Crystal & Symmetry & System & Theory & Remark & Result \\
\hline
Ga$_{2}$Ni$_{3}$Y & P6/mmm, hexagonal & structure optimized with r2SCAN & HSE06 + Boltzmann transport with a constant mean free path & the same calculation in r2SCAN missed its lab check; the mean Hall coefficient's sign depends on the scattering that is assumed; so anisotropic that a polycrystal's value can lie far from the mean & apparent charge-carrier density from the modulus of the mean Hall constant at 295 K 1.53 ×10²² cm⁻³; carrier Hall mobility normalised to a mean free path of 1 nm at 295 K 2.69 cm²/(V s) \\
β-Si$_{3}$N$_{4}$ & - & interstitial C, total spin moment of 1 μB in the -1 charge state and 0 μB in the -2 charge state, with a metastable structure in the -1 charge state & HISS & such barriers missed their lab check, and real ones can be far lower & Marcus-theory energy barrier to hole capture, initial charge -2 0.79 eV \\
CuAu-ordered Ga$_{0.5}$Al$_{0.5}$As & - & Ag substitutional on Al, ordered phase of the alloy & HSE06 & - & lowest stable charge state -2 e \\
V_N near the Si$_{3}$N$_{4}$/Al$_{0.25}$Ga$_{0.75}$N interface on the polar faces of Al$_{0.25}$Ga$_{0.75}$N & - & 3.3 Å into the Al$_{0.25}$Ga$_{0.75}$N from interface 2 (N-face (000$\bar{1}$) Al$_{0.25}$Ga$_{0.75}$N against Si$_{3}$N$_{4}$), site bonded to 1 Al + 3 Ga & HISS & one site in one model; a metastable level in HSE06; not converged with the cell's size; the same calculation in HSE06 missed its lab check & E$_{t}$ − E$_{v}$ (+3/+2), Al$_{0.25}$Ga$_{0.75}$N 1.63 eV \\
dehydrated a-SiO$_{2}$ (strained, exposed Si sites, 1.4 free OH nm⁻²) & - & N atom (in C3H8N; bonded to 2 C, and to Si of the surface) of reacted Zr(NEtMe)4 (split into C9H24N3Zr (on O and Si) and C3H8N (on Si)), surface coverage 0.69 nm⁻² & HSE06 ΔSCF on r²SCAN+rVV10 geometries & not checked against measurements; one small patch, and a learned potential made the glass; the surface is metastable, as it has a lower form; other products may be lower & N 1s photoemission binding-energy shift ΔE$_{b}$ from the N site bonded to 2 C and Zr in an isolated TEMAZr molecule 0.62 eV \\
Pt(MeCp)Me3 adsorbed on bare bixbyite In2O3(111) & - & associative (non-dissociative) adsorption at 0.56 nm⁻² & r²SCAN+rVV10 in VASP & not checked against measurements & adsorption energy (negative if bound) -1.30 eV \\
Mg_1 on Co(0001) & - & - & transition-state theory on RPBE & the same calculation in r2SCAN+rVV10 missed its lab check on barriers; only a scale, as the barrier is under 3 kT & hop frequency per pathway in the easiest direction at 25 °C 5.6e+11 s⁻¹; hop frequency per pathway in the easiest direction at 100 °C 7.1e+11 s⁻¹; hop frequency per pathway in the easiest direction at 250 °C 9.3e+11 s⁻¹; hop frequency per pathway in the easiest direction at 400 °C 1.1e+12 s⁻¹ \\
sphalerite-type AlN with Ca and Si occupying 25% and 25% of the cation sublattice, respectively & - & unstressed, disorder represented by a single Al$_{24}$Ca$_{12}$Si$_{12}$N$_{48}$ quasirandom cell & r2SCAN & not checked against measurements & energy relative to the wurtzite-type (B4) structure 120.4 meV per formula unit \\
gas-phase dissociation GaHMeCl → GaHMe + Cl & - & - & PBE0-D3(BJ)//ωB97X-D3(BJ) & not checked against measurements & bond cleavage energy at 0 K 4.59 eV \\
amorphous TiO$_{2}$ surface bearing 4.1 OH groups per nm² & - & reaction O-H* + Ru(tmm)(CO)3 → O-Ru(CO)3(tmm·H)* (Ru(tmm)(CO)3 = tricarbonyl(trimethylenemethane)ruthenium), 1.46 nm² supercell & r²SCAN+rVV10 & one patch of a glass that a learned potential made & bond distance of the new H-C bond in the final state 1.09 Å; bond distance of the new Ru-O bond in the final state 2.06 Å \\
gaseous Ge(OMe) & - & name: methoxogermanium & ωB97M-V//ωB97X-D3(BJ) & - & proportion of Ge 4p character in the vertically ionised molecular orbital 92 %; r.m.s. radius of the orbital that loses an electron on vertical ionisation 1.7 Å \\
gas-phase ion-pair formation e⁻ + GaMeI2 → GaI2⁻ + CH3⁺ + e⁻ & - & - & r²SCAN-D4//ωB97X-D3(BJ) & not checked against measurements & reaction threshold energy from thermochemistry at 0 K 9.85 eV \\
clean Ru(0001) & - & intact adsorbed Si(nPr)Cl3, surface coverage 0.99 nm⁻² & r²SCAN on r²SCAN+rVV10 geometries & at best metastable, as a reacted form is lower & work function (WF) of the surface with the adsorbed species 4.06 eV \\
SiO2 on Si0.5Ge0.5(001) strained to Si & - & Si atom (bonded to 2 O at 1.65 Å, 1 B at 1.97 Å and 1 Ge at 2.44 Å; bonded to the added B; 0.5 Å into the amorphous SiO2 from the interface) at a Si dangling bond (backed by two Si and one Ge, a centre of the Pb family) with B in place of the Si (charge 0; 1.2 Å into the Si0.5Ge0.5 from the interface) in a stack & PBEsol ΔSCF on HSE06 geometries & atoms' shifts narrowly missed their lab check; one small model of the interface; the alloy is an ordered stand-in; the frozen core made Si's shifts 12% too large in test molecules; includes this model's interface dipole & Si 2p core-level shift relative to the mean binding energy inside defect-free Si$_{0.5}$Ge$_{0.5}$ 1.41 eV; initial-state Si 2p CLS vs. the mean line of the defect-free Si$_{0.5}$Ge$_{0.5}$ interior 0.73 eV; core-hole relaxation part of the Si 2p chemical shift with respect to the mean line inside the defect-free Si$_{0.5}$Ge$_{0.5}$ 0.68 eV \\
Si (Fd-3m) with Sb on 1.85% of the Si sites (9.2×10²⁰ cm⁻³) & - & periodic array of neutral dopants, at the undoped r2SCAN lattice, no spin-orbit coupling & TASK on r²SCAN geometries & not checked against measurements & band velocity at E$_{F}$ normalised to the undoped value after correction for band folding by the dopant array 1; retained spectral weight (unfolded band, Fermi surface) 98 %; antimony admixture in the band at the Fermi energy 5.3 %; projected weight of the undoped band on the atom to be replaced, at the Fermi surface 1.9 % \\
amorphous WO$_{3}$ with 4.1 OH/nm² (model of the native oxide on W) & - & reaction Ru(tmm)(CO)3 → Ru(tmm)(CO)2* + CO (Ru(tmm)(CO)3 = tricarbonyl(trimethylenemethane)ruthenium) at a full inhibitor layer of butylphosphonic acid (bound by BuPO3H2 + OH* → PC4H10O3* + H2O; 1.4 per nm²), less one molecule per cell,, 1.46 nm² supercell & optB88-vdW//r²SCAN+rVV10 & not checked against measurements; an unconfirmed saddle; one patch of a glass that a learned potential made & transition-state energy relative to the separated reactants 0.62 eV; activation barrier from the adsorbed state 1.53 eV; ΔE‡ shift of the TS level by the inhibitor (inhibited − uninhibited, best site on each) -0.12 eV \\